Computed values

Compound  System  Method  Remark  ¹⁷O C_Q [MHz]
amorphous InGaZnO4 (cooled at 3 K/ps)  O atom (bonded to 2 In and 1 Ga; 3.13 Å from the defect) at an O vacancy holding one H (charge -1; as H on metal; the missing O was bonded to 2 In and 1 Ga; nearest metals Ga at 1.5 Å, In at 1.8 Å, In at 2.3 Å, Zn at 3.1 Å and Zn at 3.2 Å)  HSE06 on r2SCAN geometries  such values missed their lab check; a learned potential made the glass; it may ionize in a larger cell; metals trap two of the electrons, and in HSE06 such forms are almost never as stable as charge +1  4.89